DFT results

CF2O(ads) on Rh(211) / r2SCAN+rVV10//rev-vdW-DF2 (remark: the same calculation in rev-vdW-DF2 missed its lab check; some starts fell apart, so it may be short-lived; the slab's lower magnetic state isn't used) / adsorption energy (negative if bound) -1.16 eV / formation energy (against H2O(g), CH4(g), HF(g) and H2(g)) 1.84 eV
*MoO2 → *MoO + *O on Mo(110) predosed with oxygen to 10.7 atoms nm⁻², 1.12 nm² cell / r2SCAN+rVV10//rev-vdW-DF2 (remark: the same calculation in rev-vdW-DF2 missed its lab check on clean surfaces' barriers; the layer rearranges into a higher form than its reference, and a lower one may exist; an adsorbed state may be short-lived; the layer has a lower arrangement that the search missed; the barrier may be too high, as the path starts above the reactants' lowest state; the saddle has no imaginary mode on a rigid slab; the barrier may be too low, as DFT didn't follow the whole path) / reverse activation barrier from the separately adsorbed products 1.60 eV
β-Si3N4, C–C defect pair (C_{N}–C_{N}), charge -1, spin 1/2, on the N site with 3 Si at a mean 1.73 Å and the N site with 3 Si at a mean 1.73 Å, about C3h symmetry, nucleus: Si with 4 N at 1.73 Å, 3.88 Å from the atom with the most spin, mean of 3 alike / HSE06 (remark: this charge is never the stable one; the isotropic part lacks core polarization) / isotropic ²⁹Si hyperfine coupling a 1.05 MHz / axial ²⁹Si hyperfine coupling b (A∥ = a + 2b) 0.17 MHz
neutral Si–O bond hydrolysis in Si(OH)3–OSi(OH)3 (SiO2 cluster model) in water, 1 further explicit water, in pure water, associative path / ωB97M-V/SMD//B3LYP-D4 (remark: this method missed its lab check) / gas-phase electronic part of the Gibbs energy barrier at 25 °C 40.1 kJ/mol / continuum solvation part of the Gibbs energy barrier at 25 °C 5.1 kJ/mol / zero-point part of the Gibbs energy barrier at 25 °C 14.4 kJ/mol / thermal enthalpy part of the Gibbs energy barrier at 25 °C -10.1 kJ/mol / entropic (-TΔS) part of the Gibbs energy barrier at 25 °C 58.4 kJ/mol